Simulation summary

1. SiO2 on Si(001) (model 2), Si atom (bonded to 2 O at 1.59 to 1.61 Å, 1 F at 1.61 Å and 1 Si at 2.38 Å; bonded to the added F; 0.6 Å into the Si from the interface) at a regular Si-Si bond with added 2 F (charge 0; 1.1 Å into the Si from the interface) in a stack: PBEsol ΔSCF on HSE06 geometries (remark: atoms' shifts narrowly missed their lab check; one small model of the interface; the frozen core made Si's shifts 12% too large in test molecules) silicon 2p core-electron binding energy relative to its average inside the Si with the defect absent 2.44 eV, initial-state component of the Si 2p binding-energy shift, referenced to the average peak position inside the pristine silicon 1.29 eV, core-hole relaxation contribution to the Si 2p photoelectron binding-energy shift, with zero at the mean line inside the defect-free silicon 1.15 eV